r2SCAN+rVV10 predicts that Na2CdIrCl8 (P2/m) has an electron density of states mass of 12 m_e, an effective density of conduction states at 300 K of 1.1e+21 per cm³, a distance to the next conduction band of its spin of 2.08 eV, a hole mass of 4.2 m_e, a hole density of states mass of 3.8 m_e and an effective density of valence states at 300 K of 1.9e+20 per cm³.
r2SCAN+rVV10 gives C16H14BaO8 (C2/c) an electron density of states mass of 10 m_e, an effective density of conduction states at 300 K of 8.5e+20 per cm³, a distance to the next conduction band of 0.00 eV, a hole mass of 16 m_e, a hole density of states mass of 16 m_e and an effective density of valence states at 300 K of 1.6e+21 per cm³.
r2SCAN+rVV10 predicts that SnNa2K3As3 (Cmce) has an electron density of states mass of 0.19 m_e, an effective density of conduction states at 300 K of 2.1e+18 per cm³, a distance to the next conduction band of 0.32 eV, a hole mass of 2.2 m_e, a hole density of states mass of 3.5 m_e and an effective density of valence states at 300 K of 1.7e+20 per cm³.
r2SCAN+rVV10 gives tetragonal CsAuBr3 perovskite (I4/mmm) an electron density of states mass of 1.4 m_e, an effective density of conduction states at 300 K of 4.1e+19 per cm³, a distance to the next conduction band of 2.53 eV, a hole mass of 0.17 m_e, a hole density of states mass of 0.71 m_e and an effective density of valence states at 300 K of 1.5e+19 per cm³.
r2SCAN+rVV10 predicts that C6H6BrN5 (P2_1) has an electron density of states mass of 8.0 m_e, an effective density of conduction states at 300 K of 5.7e+20 per cm³, a distance to the next conduction band of 0.00 eV, a hole mass of 10 m_e, a hole density of states mass of 7.4 m_e and an effective density of valence states at 300 K of 5.1e+20 per cm³.
DFT (r2SCAN) gives RbAsBrF3 (P-1) an electron density of states mass of 2.9 m_e, an effective density of conduction states at 300 K of 1.2e+20 per cm³, a distance to the next conduction band of 0.12 eV, a hole mass of 8.0 m_e, a hole density of states mass of 11 m_e and an effective density of valence states at 300 K of 9.2e+20 per cm³.
DFT (r2SCAN) gives YCe3Li4Se8 (R-3m) an electron density of states mass of 0.50 m_e, an effective density of conduction states at 300 K of 9e+18 per cm³, a distance to the next conduction band of its spin of 0.04 eV, a distance to the conduction bottom of the other spin of 0.15 eV, a hole density of states mass of 24 m_e and an effective density of valence states at 300 K of 2.9e+21 per cm³.
DFT (r2SCAN) predicts that CrLaO4Br (C2/m) has an electron density of states mass of 12 m_e, an effective density of conduction states at 300 K of 1e+21 per cm³, a distance to the next conduction band of 0.00 eV, a hole mass of 1.2 m_e, a hole density of states mass of 8.2 m_e and an effective density of valence states at 300 K of 5.9e+20 per cm³.
r2SCAN+U gives PaThCo2O8 (I-4m2) an electron density of states mass of 11 m_e, an effective density of conduction states at 300 K of 9.4e+20 per cm³, a distance to the next conduction band of its spin of 0.32 eV, a hole mass of 4.9 m_e, a hole density of states mass of 5.1 m_e and an effective density of valence states at 300 K of 2.9e+20 per cm³.
DFT (r2SCAN) gives LiBaPrO3 (P21/m) an electron density of states mass of 0.84 m_e, an effective density of conduction states at 300 K of 1.9e+19 per cm³, a distance to the next conduction band of 0.71 eV, a hole mass of 2.0 m_e, a hole density of states mass of 3.0 m_e and an effective density of valence states at 300 K of 1.3e+20 per cm³.
DFT (r2SCAN) predicts that SiO2 (C2/c) has an electron density of states mass of 0.57 m_e, an effective density of conduction states at 300 K of 1.1e+19 per cm³, a distance to the next conduction band of 0.32 eV, a hole mass of 3.0 m_e, a hole density of states mass of 3.8 m_e and an effective density of valence states at 300 K of 1.9e+20 per cm³.
DFT (r2SCAN) gives TaAg3O4 (C2/c) an electron density of states mass of 1.7 m_e, an effective density of conduction states at 300 K of 5.3e+19 per cm³, a distance to the next conduction band of 0.96 eV, a hole mass of 1.8 m_e, a hole density of states mass of 3.6 m_e and an effective density of valence states at 300 K of 1.7e+20 per cm³.
r2SCAN+rVV10 gives CsSi3As3 (Pbam) an electron density of states mass of 1.4 m_e, an effective density of conduction states at 300 K of 4.2e+19 per cm³, a distance to the next conduction band of 0.00 eV, a hole mass of 2.9 m_e, a hole density of states mass of 5.2 m_e and an effective density of valence states at 300 K of 2.9e+20 per cm³.
r2SCAN+U gives Gd2Mo2O7 (I41/a) an electron density of states mass of 1.1 m_e, an effective density of conduction states at 300 K of 2.8e+19 per cm³, a distance to the next conduction band of its spin of 0.40 eV, a distance to the conduction bottom of the other spin of 1.30 eV, a hole mass of 1.8 m_e and a hole density of states mass of 3.6 m_e.
r2SCAN+U predicts that Ti5Cr5La8Ca2O30 (P-1) has an electron density of states mass of 1.3 m_e, an effective density of conduction states at 300 K of 3.5e+19 per cm³, a distance to the next conduction band of its spin of 0.11 eV, a distance to the conduction bottom of the other spin of 0.31 eV, a hole mass of 6.0 m_e and a hole density of states mass of 5.0 m_e.
DFT (r2SCAN) predicts that RbNaCeO3 (P21/m) has an electron density of states mass of 20 m_e, an effective density of conduction states at 300 K of 2.2e+21 per cm³, a distance to the next conduction band of 0.04 eV, a hole mass of 3.9 m_e, a hole density of states mass of 7.7 m_e and an effective density of valence states at 300 K of 5.4e+20 per cm³.
r2SCAN+rVV10 predicts that RuRb2Cl4F2 (C2/m) has an electron density of states mass of 28 m_e, an effective density of conduction states at 300 K of 3.7e+21 per cm³, a distance to the next conduction band of its spin of 0.01 eV, a hole mass of 3.2 m_e, a hole density of states mass of 4.4 m_e and an effective density of valence states at 300 K of 2.3e+20 per cm³.
DFT (r2SCAN) predicts that KCuH2Se2O6Br (P2/c) has an electron density of states mass of 11 m_e, an effective density of conduction states at 300 K of 9.7e+20 per cm³, a distance to the next conduction band of its spin of 2.61 eV, a hole mass of 1.9 m_e, a hole density of states mass of 5.8 m_e and an effective density of valence states at 300 K of 3.5e+20 per cm³.
r2SCAN+rVV10 gives C2H2CdClN3 (C2/c) an electron density of states mass of 0.62 m_e, an effective density of conduction states at 300 K of 1.2e+19 per cm³, a distance to the next conduction band of 0.45 eV, a hole mass of 3.8 m_e, a hole density of states mass of 3.2 m_e and an effective density of valence states at 300 K of 1.5e+20 per cm³.
r2SCAN+U gives CaMnF5 (C2/c) an electron density of states mass of 9.4 m_e, an effective density of conduction states at 300 K of 7.2e+20 per cm³, a distance to the next conduction band of its spin of 0.00 eV, a hole mass of 4.1 m_e, a hole density of states mass of 9.2 m_e and an effective density of valence states at 300 K of 7e+20 per cm³.
r2SCAN+U gives CrSrF5 (P2_12_12_1) an electron density of states mass of 27 m_e, an effective density of conduction states at 300 K of 3.6e+21 per cm³, a distance to the next conduction band of its spin of 0.00 eV, a hole mass of 26 m_e, a hole density of states mass of 23 m_e and an effective density of valence states at 300 K of 2.8e+21 per cm³.
DFT (r2SCAN) predicts that ErAcO3 (Pnma) has an electron density of states mass of 0.36 m_e, an effective density of conduction states at 300 K of 5.3e+18 per cm³, a distance to the next conduction band of 0.28 eV, a hole mass of 3.3 m_e, a hole density of states mass of 6.9 m_e and an effective density of valence states at 300 K of 4.6e+20 per cm³.
DFT (r2SCAN) predicts that BaHfS3 (Pnma) has an electron density of states mass of 0.50 m_e, an effective density of conduction states at 300 K of 8.8e+18 per cm³, a distance to the next conduction band of 0.03 eV, a hole mass of 1.7 m_e, a hole density of states mass of 3.0 m_e and an effective density of valence states at 300 K of 1.3e+20 per cm³.
DFT (r2SCAN) gives NpYb2O6 (P4_2/mnm) an electron density of states mass of 24 m_e, an effective density of conduction states at 300 K of 3e+21 per cm³, a distance to the next conduction band of its spin of 0.00 eV, a hole density of states mass of 29 m_e, an effective density of valence states at 300 K of 4e+21 per cm³ and a distance to the next valence band of its spin of 0.00 eV.
r2SCAN+rVV10 gives BaGa2GeSe6 (C2/c) an electron density of states mass of 1.1 m_e, an effective density of conduction states at 300 K of 2.7e+19 per cm³, a distance to the next conduction band of 0.41 eV, a hole mass of 1.2 m_e, a hole density of states mass of 1.7 m_e and an effective density of valence states at 300 K of 5.7e+19 per cm³.
r2SCAN+rVV10 gives AlTlFr2Cl6 (Fm-3m) an electron density of states mass of 1.2 m_e, an effective density of conduction states at 300 K of 3.1e+19 per cm³, a distance to the next conduction band of 1.49 eV, a hole mass of 1.3 m_e, a hole density of states mass of 6.2 m_e and an effective density of valence states at 300 K of 3.9e+20 per cm³.
r2SCAN+rVV10 predicts that La2NTe (Cccm) has an electron density of states mass of 0.69 m_e, an effective density of conduction states at 300 K of 1.4e+19 per cm³, a distance to the next conduction band of its spin of 0.20 eV, a hole mass of 0.93 m_e, a hole density of states mass of 1.5 m_e and an effective density of valence states at 300 K of 4.6e+19 per cm³.
r2SCAN+rVV10 predicts that NpNa2Cl5 (Cmcm) has an electron density of states mass of 12 m_e, an effective density of conduction states at 300 K of 1.1e+21 per cm³, a distance to the next conduction band of its spin of 0.00 eV, a distance to the conduction bottom of the other spin of 0.79 eV, a hole mass of 36 m_e and a hole density of states mass of 16 m_e.
r2SCAN+rVV10 gives NaRbTeBr6 (P312) an electron density of states mass of 2.5 m_e, an effective density of conduction states at 300 K of 1e+20 per cm³, a distance to the next conduction band of 0.18 eV, a hole mass of 13 m_e, a hole density of states mass of 16 m_e and an effective density of valence states at 300 K of 1.7e+21 per cm³.
r2SCAN+rVV10 gives RbCs2OF (Cmcm) an electron density of states mass of 0.43 m_e, an effective density of conduction states at 300 K of 7.1e+18 per cm³, a distance to the next conduction band of 1.31 eV, a hole mass of 5.5 m_e, a hole density of states mass of 8.1 m_e and an effective density of valence states at 300 K of 5.8e+20 per cm³.
DFT (r2SCAN) predicts that HfZnK2O4 (I-4) has an electron density of states mass of 0.50 m_e, an effective density of conduction states at 300 K of 8.7e+18 per cm³, a distance to the next conduction band of 2.65 eV, a hole mass of 3.1 m_e, a hole density of states mass of 6.7 m_e and an effective density of valence states at 300 K of 4.4e+20 per cm³.
r2SCAN+U predicts that FrCoTaO2F4 (C2) has an electron density of states mass of 5.5 m_e, an effective density of conduction states at 300 K of 3.2e+20 per cm³, a distance to the next conduction band of its spin of 0.00 eV, a hole mass of 15 m_e, a hole density of states mass of 14 m_e and an effective density of valence states at 300 K of 1.4e+21 per cm³.